r2SCAN on HSE06 geometries predicts that the La vacancy in A-type La2O3 (charge -2, spin 1/2, about Cs symmetry, nucleus: La with 7 O at 2.33 to 2.78 Å, 2.78 Å from the atom with the most spin) (remark: this charge is never the stable one; the state is in doubt; the isotropic part lacks core polarization) has an isotropic part of the ¹³⁹La hyperfine tensor of 0.23 MHz and an axial component T of the ¹³⁹La A-tensor (A∥ = a_iso + 2T) of 5.29 MHz.